{"formula": "Hf2Zr2TaNbN6", "sg": "Amm2", "xc": "PBEsol", "formation energy [eV atom⁻¹]": -1.65}
{"formula": "Co3Cl5Br", "sg": "Cm", "xc": "rev-vdW-DF2", "formation energy [eV atom⁻¹]": -0.65}
{"formula": "AlInPO5", "sg": "P1", "xc": "r²SCAN", "formation energy [eV atom⁻¹]": -2.48}
{"formula": "Ga5P3NAs", "sg": "Cm", "xc": "PET-MAD-S 1.6 (machine-learned potential)", "formation energy [eV atom⁻¹]": -0.41}
{"formula": "PtNi3Ge2Si2", "sg": "Amm2", "xc": "PBE", "formation energy [eV atom⁻¹]": -0.33}
{"formula": "Mo3ReS8", "sg": "Cm", "xc": "r2SCAN+rVV10", "remark": "doubtful: it includes the strain energy of another functional's geometry", "formation energy [eV atom⁻¹]": -0.88}
{"formula": "Fe3Co4Ni5", "sg": "Pmmm", "xc": "PBE", "formation energy [eV atom⁻¹]": -0.05}
{"formula": "HfSnS4", "sg": "Imma", "xc": "r²SCAN", "remark": "doubtful: it includes the strain energy of another functional's geometry", "formation energy [eV atom⁻¹]": -1.11}